Calculated properties

N_O near the a-Al2O3/a-InGaZnO4 interface, 2.7 Å into the amorphous Al2O3 from interface 1 / hybrid DFT (HSE06) (remark: one site in one model; includes a wider rearrangement of the stack; an unsure charge correction; its depth differs with its charge; this method missed its lab check) / E(+5/+4) − E_V, with E_V of amorphous InGaZnO4 1.60 eV / E(+4/-1) − E_V, with E_V of amorphous InGaZnO4 1.92 eV
N_O-F complex near the a-SiO2/a-InGaZnO4 interface, 6.5 Å into the amorphous InGaZnO4 from interface 1 / DFT (r2SCAN) (remark: one site in one model; the glass itself may hold the carrier; includes a wider rearrangement of the stack; an unsure charge correction; the same calculation in HSE06 missed its lab check) / E(+4/+3) − E_V, with E_V of amorphous InGaZnO4 1.19 eV
C_O-H complex near the a-HfO2/a-InGaZnO4 interface, 6.1 Å into the amorphous InGaZnO4 from interface 1 / HISS (remark: one site in one model; one charge is only metastable; the glass itself may hold the carrier; the passivant doesn't stay bonded at the defect; includes a wider rearrangement of the stack; an unsure charge correction; its depth differs with its charge; the same calculation in HSE06 missed its lab check) / E(+7/+5) − E_V, with E_V of amorphous InGaZnO4 4.35 eV